Computed values

low-cristobalite SiO2(101) with 4.9 single silanol groups per square nanometre, reaction O-H* + SiMe3(NEt2) → O-SiMe3* + HNEt2 (first ligand exchange), lateral cell area of 1.63 nm²
functional: r²SCAN+rVV10
r(Si-O), bond formed, in the product geometry: 1.67 Å